According to PBEsol+DMFT, VW2CN2 [C2, No. 5] (at 5 GPa) has a long-time d-shell moment in the paramagnet (maximum over sites) of 0.121 μB, a maximum equal-time d-shell moment of 1.698 μB and a ratio of the quasiparticle effective mass to the band mass of 1.127.